First-principles data

| compound | space group | system | theory | density of states within about 0.4 eV of the Fermi energy [states/eV per atom] |
|---|---|---|---|---|
| La6TiNbBi10 | P-31m | - | DFT-PBEsol | 0.574 |
| ScV2B6 | P6/mmm, no. 191 | P6/mmm ordering, 50% unlike pairs | optB88-vdW | 0.327 |
| La4Ni6Au2SiGe7 | I-42m, no. 121 | - | r²SCAN+rVV10 | 0.522 |
| Nb8Co4SnSb3 | Cm | -2.4% biaxial strain in the (100) plane | DFT (LDA) | 0.910 |